| Crystal | Space group | Case | Theory | Remark | Mean electron mass [electron masses] | expt. |
|---|---|---|---|---|---|---|
| SrCaBi4O8 | Cm, No. 8 | - | r2SCAN | - | 0.46 | - |
| Mg2CuAlSe4 | I-42m, No. 121 | - | LDA | - | 0.15 | - |
| Zn2STe | R3m, No. 160 | - | PBEsol | doubtful: the gap is so narrow that the bands may be inverted | 0.10 | - |
| Mg2PbSe2Te | Cmc2_1, No. 36 | on the lattice of Mg2CdSe2Te | LAK | - | 0.61 | - |
| beta-GaN | - | +1.6% uniaxial strain along [110], other dimensions held | HSE06 | - | 0.19 | unstrained GaN (zincblende, F-43m): electron mass 0.15 m_e |
| C4H3RuO4P | Cc, No. 9 | - | rev-vdW-DF2 | doubtful | 4.93 | - |
| AgYIn2I6 | R3, No. 146 | on the lattice of KYIn2I6 | PBEsol | - | 1.30 | - |
| InGaAl4Se6 | Cm, No. 8 | +2.25% shear strain between [010] and [001] | BLYP+D3 | - | 0.32 | - |
| Mg4Cd4S7Se | P3m1, No. 156 | on the lattice of Mg4Zn4S7Se | PBEsol | - | 0.20 | - |
| CdCN2 | R-3m, No. 166 | -2.4% biaxial strain in the (0001) plane | HSE06 | - | 0.66 | - |
| Ge2SeTe | Pmn2_1, No. 31 | +1.2% biaxial strain in the (010) plane | LDA | doubtful | 0.31 | - |
| Ag2CdSiS2Se2 | C2, No. 5 | - | mBJ | - | 0.25 | - |
| HgZn4S2Se3 | R3m, No. 160 | - | vdW-DF-cx | - | 0.09 | - |
| Al2Ti2O7 | C2/c, No. 15 | - | revTPSS | - | 2.50 | - |
| C24H15F6O8NS8 | P-1, No. 2 | - | LDA | - | 3.13 | - |
| C10H3Br2Cl2IN2 | P1, No. 1 | at 1 GPa | r2SCAN+rVV10 | doubtful | 3.21 | - |
| Mg3Cd2Zn3S8 | Cm | at 12 GPa | PBEsol | - | 0.22 | - |
| InAl2As3 | Cc, No. 9 | - | HLE16 | - | 0.10 | - |
| Cd2Be3Te5 | I-4m2, No. 119 | - | r2SCAN | doubtful | 0.64 | - |
| Ga5Al3Sb8 | R3m, No. 160 | - | PBEsol | doubtful: the gap is so narrow that the bands may be inverted | 0.03 | - |
| C16H4Cl4N4 | P-1, No. 2 | at 2 GPa | r2SCAN+D3(BJ)-ATM | - | 1.63 | - |
| γ-TaNO | - | -0.8% biaxial strain in the (100) plane | PBEsol | doubtful | 0.79 | - |
| Ba2SnTe3 | C2/c | at 4.5 GPa | PBEsol | doubtful | 0.45 | - |
| CaGa2SSe3 | P1, No. 1 | - | r2SCAN | - | 0.30 | - |
| BaCu2O2 | I4_1/amd, No. 141 | on the lattice of SrCu2O2 | PBEsol | - | 0.31 | - |
| C10H4Cl5NO2S | P-1, No. 2 | -2% uniaxial strain along [001] | r2SCAN+D3(BJ) | - | 4.31 | - |
| SF6 | Im-3m, No. 229 | at 6 GPa | vdW-DF | - | 0.89 | - |
| LuAlB2O6 | R-3, No. 148 | - | r2SCAN | - | 1.35 | - |
| wurtz-stannite Ag2HgGeS4 | Pmn21 | - | r2SCAN | - | 0.12 | - |
| Hf3Br2Cl4 | P3m1, No. 156 | - | rev-vdW-DF2 | - | 0.56 | - |
| Hf3ZrO8 | I-42m, No. 121 | - | LDA | - | 0.81 | - |
| CuS2O7 | P-1, No. 2 | at 3 GPa | PBEsol | doubtful: the gap is so narrow that the bands may be inverted | 3.16 | - |